Calculations on Cu diffusion along the coincidence interface of Rh(111) with Si-terminated 3C-SiC(111) (matched at 4:3 surface cells, rotated by 30°, SiC strained by 0.7% and 0.7%) with DFT-r2SCAN (remark: this method missed its lab check; an idealized interface; may depend on the cell's width) yield a minimum activation energy over directions, referenced to bulk diffusion of -0.45 eV and an activation enthalpy of s·δ·Dgb relative to volume diffusion, lowest-energy direction of -0.69 eV.